Computed values

Hf7Zr8OsO32 (P1) by r2SCAN meta-GGA (remark: the magnetic order is undecided) → maximum magnetic moment on an individual atom 0.95 μB, magnetic polarization J 0.04 T, energy of the lowest non-ferromagnetic order relative to the ferromagnetic state 0.0 meV per magnetic atom
beta-V2N by r2SCAN meta-GGA → ΔEf -1.09 eV atom⁻¹; vs observed: formation enthalpy = -264.5 kJ/mol (298 K)
HoAG (Ho3Al5O12) by HSE06 hybrid DFT (remark: 4f levels left out) → calculated lowest direct bandgap 6.36 eV, calculated band gap with SOC 6.32 eV
alpha-Si3N4, silicon-site zinc by the study of a defect (r²SCAN, along one configuration coordinate) → defect luminescence FWHM at 300 K 0.66 eV, defect Huang-Rhys factor S 8.1
Ca2InAsN4 (Pmn21) by HSE06 hybrid DFT → calculated band gap 2.19 eV
Ni34Mn3O40 (I4/mmm, #139) by r²SCAN+U → maximum magnetic moment on an individual atom 2.66 μB, magnetic polarization J 0.05 T, energy of the lowest non-ferromagnetic order relative to the ferromagnetic state -96 meV per magnetic atom
Bi24ReTe23Se24 (P1, #1) by r²SCAN+rVV10 → density 7.32 g/cm³, decomposition energy (negative if stable) 113 meV/atom, cohesion energy 2.89 eV atom⁻¹, electronic DOS g(EF) 0.02 per eV per atom
ErTiO3Cl (C2/m, #12) by r2SCAN meta-GGA → density 5.66 g/cm³, decomposition energy (negative if stable) -17 meV/atom
BaBi2O6 (P-31m) by r2SCAN meta-GGA → density 6.86 g/cm³, decomposition energy (negative if stable) -9 meV/atom, cohesion energy 4.10 eV atom⁻¹
GdPtAl2 (Cmcm, #63) by r2SCAN meta-GGA (remark: the magnetic order is undecided) → total magnetic moment per atom 0.00 Bohr magnetons per atom
PtSe4 (P21/c, #14) by r²SCAN+rVV10 → incompressibility 38 GPa
Sc4ZrN5 (Immm, #71), (010)-oriented surface by RPBE (remark: on (010), N next to Sc, H to N) → DFT-RPBE energy of side-by-side NH3 dissociation products 0.05 eV
SbSe2 (C2/m, #12) by r²SCAN+D3 → energy cost of exfoliation per unit area (ΔE_exf) 22.7 meV/Å²
CrCoPt2 (P4/mmm, #123), (111)-oriented surface by r2SCAN meta-GGA → WF 4.92 eV
Rb2SeS (P31m) by r²SCAN+rVV10 → total magnetic moment per atom 0.00 Bohr magnetons per atom
Pd13Te2 (P-1, #2), (113)-oriented surface, slab: large by RPBE → ΔE_OOH* (RPBE) 4.085 eV
Cd2Zn2TeSe3 (C2) by the study of doping limits (r²SCAN+rVV10, against HSE06's band edges) → n-type Fermi-level pinning position below the conduction band edge -0.36 eV, p-type doping limit above the VBM -0.25 eV
In2GeSe4 (C2/m) by r2SCAN meta-GGA → average volume per atom 25.4 Å³/atom
Li5SbO5 (C2/m) by r²SCAN+rVV10 → density 3.73 g/cm³, decomposition energy (negative if stable) -13 meV/atom, cohesion energy 4.36 eV atom⁻¹
Li2MgSnS4 (Pmn21) by r²SCAN+rVV10 → minimum swap energy ΔE_swap over pairs of unlike atoms 0.28 eV
Rb2SnTe5 (I4/mcm, #140) by the study of doping limits (r²SCAN+rVV10, against HSE06's band edges) → n-type Fermi-level pinning position below the conduction band edge 0.011 eV
Fe2CoSn3 (Cmmm), double counting: fixed, kelvin: 600 by r²SCAN+DMFT at 600 K with a fixed double counting, paramagnetic → charge gap of the paramagnetic DMFT solution 0.0 eV, largest long-lived local moment along one axis in paramagnetic DMFT 1.50 μB
Sr2Sn3O8 (C2/m, #12) by r2SCAN meta-GGA → incompressibility 114 GPa
TiNb4In (Cm, #8) by r2SCAN meta-GGA → ΔEf 0.00 eV atom⁻¹
NiRh2F9 (P321, #150) by r2SCAN meta-GGA → elongation of the crystal's equilibrium form 1.06, flatness of the equilibrium crystal shape 1, percentage area of the main crystallographic form in the equilibrium habit 90 %, area-weighted mean surface energy from the Wulff construction 0.51 J/m², E_f of a 5 nm nanoparticle -1.781 eV atom⁻¹, A({0001})/A_total from the Wulff construction 6.2 %
Na2PdS2 (Cmc21), (011) surface by r2SCAN meta-GGA (remark: may be polar) → surface energy 0.55 J/m²
HfAgGa2 (P4/mmm, #123) by r2SCAN meta-GGA → incompressibility 119 GPa
Zn2AlO2N (Cmc21), (100) surface by r²SCAN+rVV10 → CBM depth below vacuum (semi-local functional) 3.67 eV, IE (semilocal DFT) 5.94 eV
Bi8CuGa16S31 (P1, #1) by HSE06 hybrid DFT → calculated band gap 0.87 eV
Cu8Ga7SbO16 (C2/m, #12) by r²SCANh → total magnetic moment per atom 0.00 Bohr magnetons per atom
RbScHBP2O9 (P-1) by r2SCAN meta-GGA → electronic contribution to the dielectric constant from r2SCAN 2.66
LiYSi (P-62m, #189) by r2SCAN meta-GGA → average volume per atom 20.2 Å³/atom